First-principles data

Within r2SCAN on r2SCAN+rVV10 geometries, a Cl atom (in Cl4Ta; bonded to Ta, and to Co of the surface; one of 2 alike) of the adsorbed product of the step TaCl5 → TaCl4* + Cl* on bare Co(0001) slab (coverage 1.19 per nm²) (remark: the product may have lower forms) is found to have a Q_Bader of Cl (ground state) of -0.58 e, a Cl Bader charge (core-hole state, incl. hole charge) of -0.02 e and a Bader electrons gained by the adsorbate upon core-hole creation (overestimates the charge transfer) of 0.72. Within r2SCAN on r2SCAN+rVV10 geometries, a Cl atom (bonded to Ta) of intact adsorbed TaCl5 on bare W(110) (coverage 0.88 per nm²) (remark: partly dissociated, with a bond stretched by over 18%; at best metastable, as a reacted form is lower) is found to have a Q_Bader of Cl (ground state) of -0.57 e.